crystal  system  theory  remark  result
reaction Al(C$_{2}$H$_{5}$)$_{2}$* + Ti(CH$_{3}$)Cl$_{3}$* → Al(C$_{2}$H$_{5}$)$_{2}$Cl* + Ti(CH$_{3}$)Cl$_{2}$* on the Al-terminated Al$_{3}$Ti(110) surface  -  r2SCAN+rVV10//rev-vdW-DF2  this method puts whole depositions too far uphill; may include the slab's own magnetism  reaction energy relative to isolated adsorbed species, without coadsorbate interactions 0.30 eV
La$_{2}$O$_{3}$ in the amorphous state  reaction La-O + H2O → La-OH + H-O of one molecule with one La-O bond, for one 2.45 Å bond chosen for a low-energy transition state, attacked La bonded to 6 O, leaving O bonded to 4 La at 91°, 102° and 152° to that bond  r2SCAN on r2SCAN+rVV10 geometries  the same calculation in r2SCAN+rVV10 missed its lab check on reaction energies; a learned potential made the glass; other bonds change too; the search is unsure in glasses with a metal; the attacked bond doesn't fully break  E(product) − E(empty glass) − E(free molecule) -1.39 eV
hydroxylated α-cristobalite SiO$_{2}$(101) with 4.9 single silanols per nm²  reaction O-ZnMe* + O3 → O-Zn(OOOMe)* (oxidant's insertion; following O-H* + ZnMe2 → O-ZnMe* + CH4; the grafted Zn is bonded to one O of the surface), cell cross-section 1.63 nm² parallel to the surface  HSE06-D3(BJ)//r2SCAN+rVV10  not checked against measurements  reaction energy ΔE, separated reactants → product -2.67 eV
InGaZnO$_{4}$ in the amorphous state  reaction Zn-O + HBr → Zn-Br + H-O of one molecule with one Zn-O bond, one scissile bond of 1.92 Å picked for a low-energy TS, attacked Zn centre bearing 4 O, departing O bearing 2 Ga and 1 Zn at 122° and 123° to the scissile bond  r2SCAN+rVV10  this method missed its lab check on reaction energies; a learned potential made the glass; other bonds change too; the search is unsure in glasses with a metal; the molecule falls apart with no barrier; the attacked bond doesn't fully break; includes a lasting rearrangement of the glass  E(product) − E(empty glass) − E(free molecule) -0.39 eV
reaction NiH(tmeda)Cl* + H* → Ni(tmeda)Cl* + H2* on Al-terminated Ni2Al3(10-11)  tmeda: tetramethylethylenediamine  r2SCAN+rVV10//rev-vdW-DF2  this method puts whole depositions too far uphill  reaction energy relative to isolated adsorbed species, without coadsorbate interactions 0.98 eV
the reaction CH3OH* → CH3* + OH* on Ru(10-15) precovered with 1.2 chd per nm²  1.69 nm² cell, chd: 1,3-cyclohexadiene  optB88-vdW//rev-vdW-DF2  not checked against measurements  reaction energy relative to isolated adsorbed species, without coadsorbate interactions -1.19 eV
loss of one H atom from adsorbed CH$_{3}$OH to the surface, forming CH$_{3}$O* and H*, on Al-terminated NiAl(100)  -  rev-vdW-DF2  not checked against measurements  reaction energy relative to isolated adsorbed species, without coadsorbate interactions -1.49 eV
CH$_{3}$N(CH$_{3}$)CH$_{2}$CHN(CH$_{3}$)CH$_{3}$ loss from surface-bound Co(CH$_{3}$N(CH$_{3}$)CH$_{2}$CHN(CH$_{3}$)CH$_{3}$), with both fragments remaining adsorbed, on Co/Si-terminated CoSi$_{2}$(110)  -  RPBE//rev-vdW-DF2  this method puts whole depositions too far uphill  reaction energy relative to isolated adsorbed species, without coadsorbate interactions -0.53 eV
the reaction Cu(CF3C(O)CC(CF3)O)* → Cu* + CF3C(O)CC(CF3)O* on Al/Cu-terminated θ-CuAl2(101)  -  optB88-vdW//rev-vdW-DF2  this method puts whole depositions too far uphill  reaction energy relative to isolated adsorbed species, without coadsorbate interactions -0.35 eV
Si(110), with one H on each top Si atom  etch step (*Si)(*SiH)SiI2 + I2(g) → (*Si)SiI3 + *SiHI (I2 breaking the Si-Si chain bond; once the site has reacted with 1 HI), 1.25 nm² cell  rev-vdW-DF2//r2SCAN+rVV10  not checked against measurements; other bonds change too  ΔE (separated reactants → product) -2.56 eV
bare Cu(111)  reaction AlMe2* → AlMe* + Me* (further dissociation; following AlMe3 → AlMe2* + Me*; the grafted Al is bonded to three Cu of the surface), 0.88 nm² cell  rev-vdW-DF2//r2SCAN+rVV10  not checked against measurements  net energy change on reaction, ΔE 0.32 eV
surface step COOH* → CO* + OH* on Al-terminated ZrAl$_{3}$(110) with the D0₂₃ structure  -  RPBE//rev-vdW-DF2  not checked against measurements  reaction energy relative to isolated adsorbed species, without coadsorbate interactions -0.73 eV
4H-SiC(000-1), with one F on each top C atom  etch step F(g) → F (on its neighbour Si), with the surface's C-Si parted (the first reaction of F• near the C-Si back bond of (*Si)3CF), 0.98 nm² cell  HSE06-D3(BJ)//r2SCAN+rVV10  not checked against measurements; its electronic state is in doubt; on the hexagonally stacked one of this polytype's two terraces  ΔE$_{rxn}$ (separated reactants → product) -1.47 eV
reaction CH$_{3}$* + O* → CH$_{2}$* + OH* on the Rh(100) surface  -  r2SCAN+rVV10//rev-vdW-DF2  not checked against measurements  reaction energy relative to isolated adsorbed species, without coadsorbate interactions -0.30 eV
amorphous SiOCN with 11 at.% H (Si$_{40}$O$_{40}$N$_{18}$C$_{10}$H$_{14}$ model)  reaction Si-O + H2S → Si-SH + H-O of one molecule with one Si-O bond, Si–O scission at a site chosen as representative, 1.66 Å bond, target Si bound to 2 O, 1 N and 1 C, leaving-group O shared by 2 Si with a bridging angle of 120°  r2SCAN+rVV10  this method missed its lab check on reaction energies; the glass is a bond-switching model; the attacked bond doesn't fully break  E(product) − E(empty glass) − E(free molecule) 2.35 eV
reaction Co(iPr-amd)* + O* → Co* + CH3CH(CH3)NC(CH3)(O)NCH(CH3)CH3* on Co(0001)  iPr-amd: N,N'-diisopropylacetamidinate  rev-vdW-DF2  this method puts whole depositions too far uphill  reaction energy relative to isolated adsorbed species, without coadsorbate interactions 1.58 eV